First-principles data

1. lanthanum orthotantalate (LaTaO₄) (P2/c, monoclinic), fixed YTaO₄ cell: DFT-PBEsol average nearest-neighbor distance 1.965 Å, average La-site bond length (8 nearest neighbors) 2.379 Å